First-principles data

We ran HSE06-D3(BJ)//r2SCAN+rVV10 with a CCSD(T) cluster correction on the etch step (*O)3Si(OH) + HF(g) + HF(g) → (*O)3SiF + HF(g) + H2O(g) (HF replacing OH, with a second HF as the proton's relay) on α-quartz SiO2(10-10) with 7.6 vicinal silanols per nm² (1.31 nm² cell) (remark: not checked against measurements) and found that its pre-reaction coadsorption energy of the two molecules (negative values indicate binding) is -0.99 eV, its ΔE_rxn with reactants and products at infinite separation is 0.03 eV, its E(adsorbed products) − E(separated reactants) is -0.92 eV and its ΔE_des for removal of both gas-phase products is 0.95 eV.

When the etch step (*Si)2(*SiH)SiH + H2O(g) + H2O(g) → (*Si)2(*SiH)Si(OH) + H2(g) + H2O(g) (H2O replacing H, with a second H2O as the proton's relay) on Si(100) 2×1 with both atoms of every dimer bearing one H (1.18 nm² cell) is calculated with HSE06-D3(BJ)//r2SCAN+rVV10 (remark: not checked against measurements), the ΔEco-ads of the two molecules prior to reaction (negative means binding) is -0.59 eV, the ΔE (separated reactants → separated products) is -0.46 eV, the reaction energy to the adsorbed products, referenced to the separated reactants, excluding desorption is -0.94 eV and the energy to desorb both gaseous products is 0.48 eV.

We ran HSE06-D3(BJ)//r2SCAN+rVV10 on the etch step (*N)SiF3 + HF(g) + NH3(g) → *NH + NH3(g) + SiF4(g) (HF breaking the last Si-N back bond, with NH3 as the proton's relay; once the site has reacted with 2 HF) on β-Si3N4(0001) with OH and NH coverages of 6.0 and 6.0 nm⁻² (1.50 nm² cell) (remark: not checked against measurements; a lower adsorbed state, with the proton already passed, may exist; a proton is already shared or passed in the adsorbed state; the surface is metastable, as it has a lower form) and found that its pre-reaction coadsorption energy of the two molecules (negative values indicate binding) is -1.52 eV.